First-principles data

K2S2O5 [P21/m]
functional: HISS
calculated widest gap near the Fermi level: 5.398 eV
calculated gap between filled and empty levels: 5.398 eV

Pb2SnS2Te [P-3m1], neutral antisite Sn on the Pb sublattice (SnPb), 24-atom supercell
functional: HSE
calculated widest gap near the Fermi level: 0.507 eV
calculated gap between filled and empty levels: 0.507 eV

BaVSnF6 [P1]
functional: DSH
calculated widest gap near the Fermi level: 4.318 eV
calculated gap between filled and empty levels: 4.318 eV
largest spin moment on one atom: 2.406 μB

HgZn2SSe2 [P3m1], Li atom occupying a Hg lattice site (LiHg), sublattice concentration 1/4
functional: r²SCAN
remark: doubtful: the moment doesn't fit the electron count, so bands are partly filled on this k-mesh
calculated widest gap near the Fermi level: 0.985 eV
calculated gap between filled and empty levels: 0.000 eV

PbSn2S3 [P-3m1], Sb substituting for Pb, 1 in 4
functional: HSE
calculated widest gap near the Fermi level: 0.227 eV
calculated gap between filled and empty levels: 0.000 eV

Mg2CoWO6 [R3], neutral O vacancy (site 1 of 2), 40-atom cell
functional: HSE
remark: doubtful
calculated widest gap near the Fermi level: 1.428 eV
calculated gap between filled and empty levels: 1.428 eV
net spin moment of the cell: 10 μB
largest spin moment on one atom: 2.659 μB

Rb2AsP2 [Fmmm], neutral antisite P on the As sublattice (PAs), 50-atom supercell
functional: HSE
calculated widest gap near the Fermi level: 1.316 eV
calculated gap between filled and empty levels: 1.316 eV

theta-Al2O3
functional: HSE
calculated widest gap near the Fermi level: 6.493 eV
calculated gap between filled and empty levels: 6.493 eV
experimental value: band gap 7.4 eV (θ)

Tl2PtCl4Br2 [I4/mmm]
functional: WC
calculated widest gap near the Fermi level: 1.187 eV
calculated gap between filled and empty levels: 1.187 eV

spinel CdIn2O4 [Fd-3m], neutral Ti interstitial, 28-atom cell
functional: HSE
remark: doubtful: a label or description may not fit the structure that was computed
calculated widest gap near the Fermi level: 1.134 eV

ordered Cd2Sn2.5Ge0.5O8 [P-1]
functional: RS-DDH
calculated widest gap near the Fermi level: 3.393 eV
calculated gap between filled and empty levels: 3.393 eV

InGa3Al3Sb7 [Imm2], neutral Ga interstitial (Ga_i), 28-atom supercell
functional: HSE
remark: doubtful
calculated widest gap near the Fermi level: 0.721 eV